With rev-vdW-DF2, we obtain for solid Fe(C5H4F)2 (C5H4F has SMILES Fc1cc[cH-]c1) (molecular crystal, space group P21/c, 4 formula units per primitive cell) (remark: this method missed its lab check on differences between like compounds; melting and decomposition are ignored; this method overstates metal-organics' vapor pressures, on average over tenfold; this functional's sublimation energies depend on the pseudopotentials) a log10 of the vapor pressure in Pa (0 °C) of -0.5, a log10 of the vapor pressure in Pa (25 °C) of 0.9, a log10 of the vapor pressure in Pa (50 °C) of 2.0, a log10 of the vapor pressure in Pa (100 °C) of 3.8 and a sublimation temperature at a vapor pressure of 1 Torr of 326 K.
With r2SCAN+rVV10//rev-vdW-DF2, we obtain for solid Cu(C5H2F7N2)2 (C5H2F7N2 has SMILES N=C(C(F)=C([NH-])C(F)(F)F)C(F)(F)F) (molecular crystal, space group P42/n, 4 formula units per primitive cell) (remark: the same calculation in rev-vdW-DF2 missed its lab check on differences between like compounds; melting and decomposition are ignored) a log10 of the vapor pressure in Pa (25 °C) of -7.5, a log10 of the vapor pressure in Pa (75 °C) of -4.1, a log10 of the vapor pressure in Pa (125 °C) of -1.5, a log10 of the vapor pressure in Pa (175 °C) of 0.4 and a sublimation temperature at a vapor pressure of 1 Torr of 503 K.
With rev-vdW-DF2, we obtain for solid Dy(hfac)3(C4H6N2)2 (C4H6N2 has SMILES Cn1ccnc1) (molecular crystal, space group C2/c, 2 formula units per primitive cell, an ordered model of a disordered crystal) (remark: this method missed its lab check on differences between like compounds; melting and decomposition are ignored; this method overstates metal-organics' vapor pressures, on average over tenfold; the volume may be wrong, to judge by measurements; a very soft mode may overstate the entropy and pressure; this functional's sublimation energies depend on the pseudopotentials) a log10 of the vapor pressure in Pa (25 °C) of -4.9, a log10 of the vapor pressure in Pa (75 °C) of -0.9, a log10 of the vapor pressure in Pa (125 °C) of 2.0, a log10 of the vapor pressure in Pa (175 °C) of 4.3 and a sublimation temperature at a vapor pressure of 1 Torr of 400 K.
With r2SCAN+rVV10//rev-vdW-DF2, we obtain for solid Ga2(C6H14NO)2(Me)4 (C6H14NO has SMILES CC(C)N([O-])C(C)C) (molecular crystal, space group P-1, 1 formula unit per primitive cell, hypothetical packing copied from the Al analogue) (remark: the same calculation in rev-vdW-DF2 missed its lab check on differences between like compounds; melting and decomposition are ignored) a log10 of the vapor pressure in Pa (25 °C) of -4.7, a log10 of the vapor pressure in Pa (100 °C) of -0.2, a log10 of the vapor pressure in Pa (150 °C) of 1.9, a log10 of the vapor pressure in Pa (200 °C) of 3.6 and a sublimation temperature at a vapor pressure of 1 Torr of 429 K.
With PBE0-D4//rev-vdW-DF2, we obtain for the SbBr3 crystal (molecular crystal, space group Pnma, 4 formula units per primitive cell) (remark: the same calculation in rev-vdW-DF2 missed its lab check on differences between like compounds; melting and decomposition are ignored; the crystal's vibrations may need more k-points) a log10 of the vapor pressure in Pa (25 °C) of -0.6, a log10 of the vapor pressure in Pa (50 °C) of 0.5, a log10 of the vapor pressure in Pa (100 °C) of 2.3, a log10 of the vapor pressure in Pa (150 °C) of 3.7 and a sublimation temperature at a vapor pressure of 1 Torr of 367 K.
Calculations on solid Cu(S2CNMe2)2 (molecular crystal, space group C2/c, 4 formula units per primitive cell) with r2SCAN+rVV10//rev-vdW-DF2 (remark: the same calculation in rev-vdW-DF2 missed its lab check on differences between like compounds; melting and decomposition are ignored; a very soft mode may overstate the entropy and pressure) yield a log10 of the vapor pressure in Pa (175 °C) of -0.2.
With r2SCAN+rVV10//rev-vdW-DF2, we obtain for solid Os2(C5H4Me)2(CO)4 (molecular crystal, space group P21/c, 2 formula units per primitive cell, hypothetical packing copied from the Ru analogue) (remark: the same calculation in rev-vdW-DF2 missed its lab check on differences between like compounds; melting and decomposition are ignored) a log10 of the vapor pressure in Pa (25 °C) of -9.1, a log10 of the vapor pressure in Pa (175 °C) of -0.4, a log10 of the vapor pressure in Pa (225 °C) of 1.3, a log10 of the vapor pressure in Pa (275 °C) of 2.6 and a sublimation temperature at a vapor pressure of 1 Torr of 528 K.
With r2SCAN-D4//rev-vdW-DF2, we obtain for the HgI2 crystal (layered structure, space group I41/amd, 8 formula units per primitive cell) (remark: the same calculation in rev-vdW-DF2 missed its lab check on differences between like compounds; melting and decomposition are ignored) a log10 of the vapor pressure in Pa (25 °C) of 0.3, a log10 of the vapor pressure in Pa (75 °C) of 2.1, a log10 of the vapor pressure in Pa (125 °C) of 3.4, a log10 of the vapor pressure in Pa (175 °C) of 4.5 and a sublimation temperature at a vapor pressure of 1 Torr of 350 K.